Q: What does PET-OMat-S (machine-learned potential) give for PtPdGa2 (P4/mmm)?
A: The formation energy is -0.5 eV atom⁻¹.

Task: estimate the DFT-PBEsol result for Hf3Ti3Al6C10 (P-3m1).
Answer: formation energy -0.5 eV atom⁻¹

Q: What does DFT-PBEsol give for PtPd2NiSi4 (Pm)?
A: The formation energy is -0.6 eV atom⁻¹.

Task: estimate the DFT-PBEsol result for Ga2BSb3 (P3m1).
Answer: formation energy 0.2 eV atom⁻¹